Computed values

Formula  Symmetry  System  Theory  Remark  Result
O9 P2 Te2 (010)  Cc  O-terminated, with Te beneath  DFT (r2SCAN)  -  surface energy per unit area 0.77 J/m2
YScO3  Ibca  Y vacancy, site 8d at 0.25 0.03 0  r²SCAN with HSE06 band edges  further charges may be stable  emission bandwidth at 300 K for electron capture by a center of charge -2 0.68 eV
BiSnSbO6  P312  O vacancy  r²SCAN with HSE06 band edges  further charges may be stable  ZPL energy for electron capture by the +2 charge state 1.78 eV; Franck–Condon shift for electron capture at charge +2 1.20 eV; avg. phonon energy (e⁻ capture at q = +2) 38 meV; lower-bound Huang-Rhys factor for capture of an electron by the defect with charge +2 31.8; classical electron capture barrier ΔE_b (initial charge +2) 0.07 eV
Al8 Ge1 (110)  I4/mmm  terminated by 3 Al, with 3 Al beneath  DFT (r2SCAN)  -  workfunction 4.37 eV